First-principles data

We ran r²SCAN+rVV10 on amorphous Hf0.92Ge0.08Ox (remark: a learned potential made the glass) and found that its harmonic heat capacity (100 K) is 0.118 J/(g K), its harmonic heat capacity (150 K) is 0.175 J/(g K), its harmonic heat capacity (200 K) is 0.220 J/(g K), its harmonic heat capacity (250 K) is 0.254 J/(g K), its harmonic heat capacity (300 K) is 0.279 J/(g K) and its harmonic heat capacity (400 K) is 0.311 J/(g K).
When amorphous Hf37La31Al25Ba7 oxide is calculated with r²SCAN+rVV10 (remark: a learned potential made the glass), the harmonic heat capacity (500 K) is 0.390 J/(g K) and the harmonic heat capacity (600 K) is 0.403 J/(g K).
We ran r²SCAN+rVV10 on amorphous GeSeS (atomic ratio Ge:Se:S = 32:43:25) (remark: a learned potential made the glass) and found that its harmonic heat capacity (100 K) is 0.229 J/(g K), its harmonic heat capacity (150 K) is 0.287 J/(g K), its harmonic heat capacity (200 K) is 0.320 J/(g K), its harmonic heat capacity (250 K) is 0.339 J/(g K), its harmonic heat capacity (300 K) is 0.351 J/(g K) and its harmonic heat capacity (400 K) is 0.364 J/(g K).
We ran r²SCAN+rVV10 on amorphous Hf$_{30.5}$Sc$_{4.5}$Si$_{2.2}$O$_{43.9}$N$_{18.8}$ (remark: a learned potential made the glass) and found that its harmonic heat capacity (100 K) is 0.118 J/(g K), its harmonic heat capacity (150 K) is 0.174 J/(g K), its harmonic heat capacity (200 K) is 0.219 J/(g K), its harmonic heat capacity (250 K) is 0.253 J/(g K), its harmonic heat capacity (300 K) is 0.278 J/(g K) and its harmonic heat capacity (400 K) is 0.311 J/(g K).